DFT results

Calculations on a bilayer of H-WSTe (S-W-Te from the bottom) midway between AbA BaB and AbA CbC stacking (stacking sequence read from the bottom up, capital letters denote anions) with rev-vdW-DF2 (remark: not checked against measurements; rough, as the gap is nearly or fully closed; sensitive to the choice of valence shells) yield an energy difference ΔE with respect to the AbA BaB stacking order of 29.26 meV per unit cell and an interlayer spacing d (between the facing atomic planes) of 3.377 angstrom.